Compound, Space group, Case, Method, Remark, Surface energy σ [J/m2]
manganese cobalt boride Mn₂Co₄B₃, No. 51, (211) facet, r²SCAN, -, 2.7
magnesium zinc cobalt sulfide MgZn₇Co₁₆S₃₂, No. 215, "(110) facet, without spin polarization", r²SCAN, may be polar, 1.1
Cs₂Se₂O₇, No. 1, (101̄) facet, r²SCAN, -, 0.2
tungsten technetium oxide WTc₂O₇, No. 119, (116) facet, r²SCAN, perhaps lowered by a distortion, 0.8
Ni-Sn compound Ni₉Sn, No. 83, (100) facet, r²SCAN, -, 1.9
MnCo8, I4/mmm, (110) surface, r²SCAN, -, 2.3
magnesium aluminum boride MgAl₂B₂₈, No. 1, (1̄11) facet, r²SCAN, -, 2.0
PdTiO4, Pmn21, (021) surface, r²SCAN, may be polar, 1.1